First-principles data

AuYSiH [P-3m1] by r²SCAN -> formation energy from the elements -0.70 eV atom⁻¹
V2N (divanadium nitride) [Pnnm] by r²SCAN -> formation energy from the elements -1.08 eV atom⁻¹; vs measured: V2N (P-31m): formation enthalpy = -264.5 kJ/mol (298 K)
PtTl4 [Im-3m] by GGA-PBEsol -> formation energy from the elements 0.12 eV atom⁻¹
PaLaO4 [R-3m] by r²SCAN -> formation energy from the elements -3.99 eV atom⁻¹
MgSbO2Cl [P2_1/m] by HSE06+D3 -> formation energy from the elements -1.91 eV atom⁻¹
Cu2LaSrO6 [Fm-3m] by r²SCAN -> formation energy from the elements -1.92 eV atom⁻¹
Al9Co2Sr [P6/mmm] by r²SCAN -> formation energy from the elements -0.40 eV atom⁻¹
CrTa2B6 [P6/mmm] by GGA-PBEsol -> formation energy from the elements -0.61 eV atom⁻¹
Tl3BH4Br2 [C222] by r2SCAN+rVV10 -> formation energy from the elements -0.41 eV atom⁻¹
InAg6Mg [Fm-3m] by r²SCAN -> formation energy from the elements -0.08 eV atom⁻¹
ZrRb2OS2 [Cmcm] by r2SCAN+rVV10 -> formation energy from the elements -2.04 eV atom⁻¹
CsAu [Pnma] by r2SCAN+rVV10 -> formation energy from the elements -0.32 eV atom⁻¹
Zr2HIBr5 [Cm] by optB86b-vdW -> formation energy from the elements -1.18 eV atom⁻¹
TlSbS2 (thallium antimony disulfide) [P2_1] by r²SCAN -> formation energy from the elements -0.39 eV atom⁻¹
ZnBeZr [P6_3/mmc] by r²SCAN -> formation energy from the elements -0.26 eV atom⁻¹
BeZn2H2F4 [C2] by HSE06+D3 -> formation energy from the elements -1.87 eV atom⁻¹
Al3TiZrSc [R-3m] by r²SCAN -> formation energy from the elements -0.49 eV atom⁻¹
RbAu3S2 [P-3m1] by r2SCAN+rVV10 -> formation energy from the elements -0.47 eV atom⁻¹
CaAsS3 [P2_1/c] by r²SCAN -> formation energy from the elements -1.01 eV atom⁻¹
ZrHfCl6 [P-31m] by r2SCAN+D4 -> formation energy from the elements -2.07 eV atom⁻¹
Be2MgF6 [C2] by r²SCAN -> formation energy from the elements -3.55 eV atom⁻¹
AlS (aluminium monosulfide) [Pnnm] by r2SCAN+rVV10 -> formation energy from the elements -0.96 eV atom⁻¹
CdBi2S4 [C2/m] by r²SCAN -> formation energy from the elements -0.53 eV atom⁻¹
MgMoO4 (magnesium molybdate) [P-43m] by r²SCAN -> formation energy from the elements -2.39 eV atom⁻¹; vs measured: MgMoO4 (C2/m): formation enthalpy = -329.9 kcal/mol, or -2.384 eV/atom (298 K)
MgNiB [Pnma] by r²SCAN -> formation energy from the elements -0.20 eV atom⁻¹
SnF2 [Fdd2] by r²SCAN -> formation energy from the elements -2.36 eV atom⁻¹; vs measured: SnF2 (monoclinic, C2/c): formation enthalpy = -649 kJ/mol
HgAs2O6 [P-31m] by r²SCAN -> formation energy from the elements -1.13 eV atom⁻¹
Sb4O5 [I-4m2] by r²SCAN -> formation energy from the elements -1.27 eV atom⁻¹
La2RuI [R-3m] by r2SCAN+rVV10 -> formation energy from the elements -0.86 eV atom⁻¹
NH4VO3 [Pbcm] by r2SCAN+rVV10 -> formation energy from the elements -1.39 eV atom⁻¹; vs measured: formation enthalpy = -1053.1 kJ/mol, or -1.2127 eV/atom (298 K)
TiCu4S4 [I-42m] by r2SCAN+D4 -> formation energy from the elements -0.73 eV atom⁻¹
TlCl (thallous chloride) [Pm-3m] by optB86b-vdW -> formation energy from the elements -1.14 eV atom⁻¹; vs measured: formation enthalpy = -48.62 kcal/mol